(010) ordered Hf0.5Ti0.5Ge2 surface (Amm2), 5.6-Å-thick slab by r²SCAN → mean density of states in a window of roughly ±0.2 eV centred on E_F 0.637 states/eV per atom
(11-20) ScAgSn surface (P-6m2), 11.7-Å-thick slab by HSE → mean density of states in a window of roughly ±0.2 eV centred on E_F 0.468 states/eV per atom
(010) Y6Rh5Pd surface (Cmmm), 14.4-Å-thick slab by GGA-PBEsol → mean density of states in a window of roughly ±0.2 eV centred on E_F 0.561 states/eV per atom
(100) SrMnRhGe2 surface (I-4m2), 8.2-Å-thick slab by GGA-PBEsol → mean density of states in a window of roughly ±0.2 eV centred on E_F 0.559 states/eV per atom, spin polarisation of the electronic states near the Fermi level -0.91 %, maximum local spin moment 3.239 μB
(111) Sc2Ir6B surface (Fm-3m), 13.8-Å-thick slab by r²SCAN+SOC → mean density of states in a window of roughly ±0.2 eV centred on E_F 0.700 states/eV per atom
Sc5CN4 (I4/m) by rev-vdW-DF2 → mean density of states in a window of roughly ±0.2 eV centred on E_F 0.307 states/eV per atom
(10-11) Mg2ScPd2 surface (P-3m1), 12.7-Å-thick slab by GGA-PBEsol → mean density of states in a window of roughly ±0.2 eV centred on E_F 0.581 states/eV per atom
(001) BaNiSn surface (P213), 13.7-Å-thick slab by GGA-PBEsol (remark: doubtful: this method may have relaxed the cell to another structure than the given one) → mean density of states in a window of roughly ±0.2 eV centred on E_F 0.568 states/eV per atom
(101) Hf4ZnGa surface (P4/mcc), 4.0-Å-thick slab by rev-vdW-DF2 → mean density of states in a window of roughly ±0.2 eV centred on E_F 1.167 states/eV per atom
YPtAg (Cmcm) by rev-vdW-DF2 → mean density of states in a window of roughly ±0.2 eV centred on E_F 0.432 states/eV per atom
(110) Mg3HfAu4 surface (P4/mmm), 11.4-Å-thick slab by MS-PBEl → mean density of states in a window of roughly ±0.2 eV centred on E_F 0.507 states/eV per atom
Ti5Pd (P4/mmm) by HSE12s → mean density of states in a window of roughly ±0.2 eV centred on E_F 0.720 states/eV per atom
(010) Sr3Zn2Sn4 surface (C2/m), 9.3-Å-thick slab by GGA-PBEsol → mean density of states in a window of roughly ±0.2 eV centred on E_F 0.452 states/eV per atom
Ti3Cu2Al4 (C2/m) by DFT-LDA → mean density of states in a window of roughly ±0.2 eV centred on E_F 0.640 states/eV per atom
ScAu3 (Pmmn) by HSE → mean density of states in a window of roughly ±0.2 eV centred on E_F 0.315 states/eV per atom
(111) UGe3 surface (Pm-3m), 7.2-Å-thick slab by GGA-PBEsol → mean density of states in a window of roughly ±0.2 eV centred on E_F 1.451 states/eV per atom
MnIr2Al3 (P4/mmm) by HSE12 → mean density of states in a window of roughly ±0.2 eV centred on E_F 0.204 states/eV per atom, spin polarisation of the electronic states near the Fermi level -48.98 %, maximum local spin moment 3.682 μB
(100) La8AgGa2 surface (C2/m), 18.1-Å-thick slab by r²SCAN → mean density of states in a window of roughly ±0.2 eV centred on E_F 1.130 states/eV per atom
Ru2CoNiAl4 (I4/mmm), (100) surface, 10.4 Å film by r²SCAN → mean density of states in a window of roughly ±0.2 eV centred on E_F 0.581 states/eV per atom
CrPd4 (I4/m) by r²SCAN+rVV10 (remark: not the ground state) → mean density of states in a window of roughly ±0.2 eV centred on E_F 1.139 states/eV per atom, spin polarisation of the electronic states near the Fermi level 70.97 %, maximum local spin moment 3.481 μB
(11-20) AgAl7 surface (R-3m), 7.2-Å-thick slab by SOGGA → mean density of states in a window of roughly ±0.2 eV centred on E_F 0.390 states/eV per atom
VCo3Ga2 (P4/mmm), (110) surface, 7.6 Å film by AM05 → mean density of states in a window of roughly ±0.2 eV centred on E_F 1.035 states/eV per atom
(100) BaVAs2O8 surface (C2/m), 12.3-Å-thick slab by HSE → mean density of states in a window of roughly ±0.2 eV centred on E_F 0.119 states/eV per atom, spin polarisation of the electronic states near the Fermi level -100 %, maximum local spin moment 0.177 μB
Mg4Zr5 (I4/mmm), (100) surface, 18.8 Å film by GGA-PBEsol → mean density of states in a window of roughly ±0.2 eV centred on E_F 1.149 states/eV per atom
Sc5RuAl4 (P4/mmm), (110) surface, 9.3 Å film by optPBE-vdW → mean density of states in a window of roughly ±0.2 eV centred on E_F 0.661 states/eV per atom
tetragonal GeP (I4mm), (110) surface, 5.0 Å film by DFT-LDA (remark: doubtful) → mean density of states in a window of roughly ±0.2 eV centred on E_F 0.489 states/eV per atom
(100) Sc2Zn2Sn surface (P4/mbm), 6.8-Å-thick slab by DFT-LDA → mean density of states in a window of roughly ±0.2 eV centred on E_F 0.777 states/eV per atom
(100) Ni2AuIn surface (I-4m2), 7.6-Å-thick slab by HSE → mean density of states in a window of roughly ±0.2 eV centred on E_F 0.455 states/eV per atom
(001) Ti2NbAl9 surface (Immm), 17.2-Å-thick slab by HSE → mean density of states in a window of roughly ±0.2 eV centred on E_F 0.357 states/eV per atom
MoNi2Zn, (110)-cut slab, approx. thickness 7 Å, Cr instead of the outermost Mo by r²SCAN → mean density of states in a window of roughly ±0.2 eV centred on E_F 0.681 states/eV per atom, spin polarisation of the electronic states near the Fermi level 27.83 %, maximum local spin moment 3.365 μB
TiAg4 (I4/m), (100) surface, 9.6 Å film by vdW-DF-cx → mean density of states in a window of roughly ±0.2 eV centred on E_F 0.792 states/eV per atom
(100) Zn2InAl2 surface (I4/mmm), 5.9-Å-thick slab by r²SCAN+SOC → mean density of states in a window of roughly ±0.2 eV centred on E_F 0.441 states/eV per atom